Computed values

Task: estimate the r²SCAN+rVV10 result for the reaction SiH2Cl2(g) → SiHCl2* + H* (dissociative adsorption) at the two atoms of one dimer (bare Si and bare Si) on Si(001)-(2×1):H surface, apart from the reacting sites (slab model with a 2.36 nm² lateral cell) (remark: this method missed its lab check on barriers).
Answer: forward reaction barrier from the adsorbed state 0.11 eV, transition state energy with respect to the isolated reactants -0.23 eV, ΔE‡_rev 2.25 eV and E_a,overall (largest energy increase from any state to a later one) 0.11 eV

Q: What does r²SCAN+rVV10 give for the etch step (*Ge)2(*GeH)SiH + H2O(g) → (*Ge)(*GeH)SiH(OH) + *GeH (H2O breaking the Si-Ge back bond) on Si0.5Ge0.5(100)-2×1 with one H saturating the dangling bond of each dimer atom (at the Si atom initially bonded to one H (1.49 Å) and three Ge (2.38, 2.39, 2.45 Å), 2.39 Å bond cleaved, 1.22 nm² surface cell) (remark: this method missed its lab check on barriers; one random arrangement of the alloy)?
A: The ΔE‡ relative to the adsorbed reactants is 1.39 eV, the barrier height relative to the separated reactants is 1.14 eV, the backward activation energy E_a,b is 1.20 eV and the overall activation barrier ΔE‡ (largest uphill difference between any state and a subsequent one) is 1.39 eV.

Task: estimate the r²SCAN+rVV10 result for the etch step (*O)2SiF2 + FNO(g) → (*O)SiF3 + *ONO (FNO breaking the Si-O back bond; once the site has reacted with 1 HF) on hydroxylated α-cristobalite SiO2(101) (4.9 OH/nm², single silanols) (simulation box with 1.63 nm² in-plane area) (remark: this method missed its lab check on barriers; a lower path may exist).
Answer: ΔE‡ relative to the adsorbed reactants 0.60 eV, barrier height relative to the separated reactants 0.07 eV and backward activation energy E_a,b 0.33 eV